VFe$_{2}$SnPb$_{2}$ (space group Amm2) was studied in r2SCAN meta-GGA, where its average distance between Pb and its 6 nearest neighbours equals 2.797 angstrom.